DFT results

Within HSE, a substitutional Ga impurity at the Cd site (GaCd) in InCdSbSe (space group R3m) (substitution level 1/7) (remark: doubtful: it includes the strain energy of another functional's geometry) is found to have a substitution energy of 1.21 eV.
A substitutional Ga impurity at the Ni site (GaNi) (next to 7 Al, 1 Cu and 6 Ni) in Al$_5$CuNi$_6$ (space group C2/m) (substitution level 1/12) was studied in HSE (remark: doubtful), where its substitution energy equals 1.09 eV.
Within r2SCAN+D3(BJ)-ATM, Ge substituting for Ga in MgGaAlO4 (space group C2/m) (1 in 6) (remark: doubtful: it includes the strain energy of another functional's geometry) is found to have a substitution energy of 3.28 eV.
Within r²SCAN, a substitutional Pb impurity at the Sn site (PbSn) (5-fold site) in Sn$_3$Rh$_4$Sr$_2$Sb (space group C222) (substitution level 1/9) is found to have a substitution energy of 0.73 eV.
K at the Rb position in RbH2SeI (space group No. 51) (1 in 8) was studied in r²SCAN, where its substitution energy equals 0.09 eV.
A substitutional Ta impurity at the Ni site (TaNi) in B2 AlNi (space group Pm$\bar{3}$m) (substitution level 1/16) was studied in GGA-PBEsol, where its substitution energy equals 2.84 eV.
Within HSE, P substituting for C in a sheet of Nb2CSe2 (1 in 9) (remark: doubtful: the cells may differ in a second way, such as a distortion that only some of them made, so their differences needn't come from the stated change) is found to have a substitution energy of -0.09 eV.
Within GGA-PBEsol, a substitutional Ge impurity at the In site (GeIn) (site 2 of 2) in In$_3$Ca$_9$O$_2$ (space group P$\bar{3}$m1) (substitution level 1/6) is found to have a substitution energy of -0.47 eV.
A substitutional Bi impurity at the Te site (BiTe) in BeTe (space group R$\bar{3}$m) (substitution level 1/26) was studied in HSE06+D3(BJ) (remark: doubtful: it includes the strain energy of another functional's geometry), where its substitution energy equals 2.35 eV.
A substitutional Bi impurity at the Ge site (BiGe) in SnSrGeO$_5$ (space group C2/c) (substitution level 1/4) was studied in HSE, where its substitution energy equals 4.45 eV.
A substitutional As impurity at the Si site (AsSi) (site 2 of 4) in Mo$_3$Ti$_4$HfSi$_8$ (space group Pmm2) (substitution level 1/16) was studied in r2SCAN+D3(BJ) (remark: doubtful: it includes the strain energy of another functional's geometry), where its substitution energy equals -0.02 eV.
A substitutional Sn impurity at the Ga site (SnGa) in Ga$_2$ZrSc$_2$ (space group P4/mbm) (substitution level 1/12) was studied in MS1 (remark: doubtful: it includes the strain energy of another functional's geometry), where its substitution energy equals -0.18 eV.